Calculated properties

Formula & Space group & System & observed & Method & Result \\
\hline
Zr$_4$H$_7$O & P$\bar{4}$3m, No. 215 & - & - & MACE-MPA-0 (machine-learned potential) & volume 10 Å³ per atom \\
In4O3Te3 & P1 & neutral In vacancy (site 3 of 4), 30-atom cell, from the pure elements & - & r²SCAN & defect formation energy 2.7 eV \\
Ti$_3$MoAl$_2$N$_2$ & P3m1, No. 156 & neutral vacant Mo site, 32-atom supercell, referenced to the pure elements & - & PET-OMat-S (machine-learned potential) & defect formation energy 1.7 eV \\
Co2Al5 & C2/m & - & - & PW91 & density of states within about 0.4 eV of the Fermi level 0.419 states/eV per atom \\
WSiC$_2$ & P6$_3$mc, No. 186 & neutral interstitial Si, periodic cell with 32 atoms & - & GGA-PBE & largest shift of a host atom 2.014 Å \\
PtPdSe$_4$ & P2$_1$/c, No. 14 & - & - & PET-OMAD-S (machine-learned potential) & energy of formation -0.3 eV per atom \\
HfO2 & P42/nmc & (100) surface, 7.1 Å film & HfO2 (phase not stated): electron affinity = 2.7 eV & GGA-PBE & electron affinity 2.0 eV \\
Sr$_2$HfO$_4$ & Pbam, No. 55 & (010)-oriented surface, 5.2 Å slab & - & GGA-PBE & mean distance to the nearest neighbour 2.162 Å; distance between the film's outermost nuclei 3.611 Å; shortest distance between two atoms 2.068 Å \\